[r²SCAN+rVV10] H2O2 adsorbed on fluorinated rutile TiO2(110), with 5.2 terminal F and 5.2 bridging F per nm², coverage 0.87 per nm², intact (remark: the surface is metastable, as it has a lower form): E_def,surf = 0.79 eV, molecular deformation energy on adsorption = 0.14 eV, interaction energy of the deformed adsorbate and surface = -1.45 eV, nonlocal correlation contribution to the adsorption energy (dispersion) = -0.20 eV, zero-point energy change upon adsorption (ΔZPE) = 0.10 eV, highest harmonic ν̃ of the adsorbate = 3493 cm-1
[rev-vdW-DF2 on r²SCAN+rVV10 geometries] one Ga atom on freestanding graphene with a single C vacancy surrounded by 3 substitutional N atoms in place of its rim atoms (remark: the same calculation in r2SCAN+rVV10 missed its lab check): maximum binding energy over all sites, relative to the free atom (positive = bound) = 4.28 eV, penetration transition-state energy vs. free atom = -0.92 eV, energy of the lowest-energy site referenced to the adatom on the pristine sheet = -3.27 eV, transition-state energy for passing through the sheet, relative to an adatom on the pristine sheet = 0.09 eV
[HSE06 on r²SCAN geometries] a-InGaZnO (In:Ga:Zn = 1:1:2), O atom (bonded to 1 In, 1 Ga and 1 Zn; 3.41 Å from the defect) at an O vacancy (charge 0; the missing O was bonded to 1 In and 2 Zn; nearest metals In at 1.8 Å, Zn at 1.8 Å, Zn at 2.2 Å, Zn at 2.8 Å and In at 3.4 Å) (remark: such values missed their lab check; a learned potential made the glass): electric quadrupole coupling constant C_Q of the O-17 nucleus = 3.82 MHz
[DD-PBE0] interstitial As at the Σ7 (321)[-111] symmetric tilt grain boundary in diamond-cubic Si, charge 0, one solute atom per 1.66 nm² (remark: not checked against measurements): min E_seg vs. interstitial solute in bulk Si (E_seg < 0: segregation favored) = -3.21 eV
[PBE0-D3(BJ)] gas-phase reaction Sb(NEt2)3 → Sb(NEt2)2 + NEt2: R(Sb-N_LG) in the reactant, LG = leaving group = 2.041 Å, summed Wiberg-Mayer bond order to the departing ligand = 0.80, compliance-based force constant of the bond that breaks = 249 N/m, Q_Bader(L), L = leaving ligand, reactant geometry = -0.53 e, electronic dissociation energy to unrelaxed fragments = 264 kJ mol⁻¹
[r²SCAN+rVV10] InF₃(01-12) surface, reaction In* + 3 F* + CH3OH(g) → In vacancy + InF2(OCH3)(g) + HF(g) at a top In atom (originally bonded to 6 F), in-plane supercell area: 1.17 nm2 (remark: this method missed its lab check on which materials etch): overall reaction energy, normalized per atom removed = 5.37 eV
[HISS + transition-state theory with a kT/h prefactor] an O dangling bond (backed by two Hf) near the interface of amorphous HfO2 on monolayer WSe2, 1.2 Å into the amorphous HfO2 from interface 2, total charge 0, reaction: O-H → bare O + H on a nearby anion (remark: one path at one site in one model; may include a change elsewhere in the stack; not checked against measurements): log10(kf/s⁻¹) with zero-point energy correction at 125 °C = 9.2, log10(kf/s⁻¹) with zero-point energy correction at 400 °C = 11.0
[LAK on r²SCAN geometries] a-InGaZnO (In:Ga:Zn = 1:4:1), Ga atom (bonded to 4 O; 3.82 Å from the defect) at interstitial H (charge -1; as a hydroxyl; nearest metals Ga at 2.4 Å, Zn at 2.5 Å, Zn at 2.5 Å, Ga at 2.8 Å and In at 3.0 Å) (remark: such values missed their lab check; a learned potential made the glass; it may ionize in a larger cell; metals trap two of the electrons, and in HSE06 such forms are almost never as stable as charge +1): C_Q(⁷¹Ga) = -17.5 MHz